First-principles data

We ran DFT-HSE06 on a (110)-oriented film of TiPt2Al (thickness ≈ 8 Å, Ga substituted for the outermost Al) and found that its net magnetization is 0.2 μ_B/atom.
When substitutional Al on the Ni site in Ti4NiC2 (Cmcm) (sublattice concentration 1/6) is calculated with r²SCAN+rVV10, the electronic density of states near the Fermi level (within about 0.4 eV) is 0.554 states/eV per atom.
We ran HISS on Co2PtAl3(110) (P4/mmm) (7.9 Å thick) and found that its electronic density of states near the Fermi level (within about 0.2 eV) is 0.263 states/eV per atom, its spin polarization near the Fermi level is 9.70 % and its maximum local spin moment is 1.815 μ_B.
When Mn2FePtNi4 (P-1) is calculated with DFT-PBEsol, the V/N is 11 A^3/atom.
When Nb2Mo3 (R-3m) is calculated with DFT-r2SCAN, the electronic density of states near the Fermi level (within about 0.4 eV) is 0.543 states/eV per atom.
We ran OFR2 on substitutional Lu in 3C-Ag (sublattice concentration 1/27) and found that its electronic density of states near the Fermi level (within about 0.4 eV) is 0.314 states/eV per atom.
When CaPtP(11-20) (P-6m2) (22.1 Å thick) is calculated with DFT-PBEsol, the electronic density of states near the Fermi level (within about 0.2 eV) is 0.481 states/eV per atom.
When a neutral native Nb interstitial in Ca6NbO8 (I4/mmm) (30-atom simulation cell, with respect to the elemental phases) is calculated with MS1 (remark: doubtful: it includes the strain energy of another functional's geometry), the formation energy E_f is 4.4 eV.